Within HSE06 on HSE06+D3(BJ) geometries, a Mo atom (bonded to 5 S at 2.36 to 2.40 Å and 1 Cl at 2.81 Å; bonded to the added Cl; 3.0 Å into the monolayer MoS2 from the other interface) at Cl on S's site with added H (charge 0; spin moment 2 μB; 0.5 Å into the monolayer MoS2 from the interface) in a stack of single-layer MoS$_{2}$ with an amorphous HfO$_{2}$ overlayer (remark: one small model of the interface) is found to have a ground-state intrinsic atomic orbital (IAO) charge on the molybdenum atom of 0.43 e.